DFT results

## Hf2Co3NiSi4 (P-4m2, #115)
LDA results
atomic volume: 12.7 Å³/atom

## CaPbTl2Se2Cl2 (R3m)
HSE06 results
theoretical band gap: 1.77 eV

## FeCuGa2 (P4/mmm, #123), +2.4% uniaxial deformation along [001]
LDA results
remark: doubtful: it relaxed to a cell whose proportions differ from the given one's by over 8%
orbital moment of the most magnetic element: 0.043 μ_B
E(ε) − E(0): 1.427 meV per atom
uniaxial stress (+ tensile, − compressive): -0.313 GPa

## AgSnGaF6 (P3, #143), in the InSnGaF6 lattice
HSE06 results
theoretical direct gap Eg,dir: 4.979 eV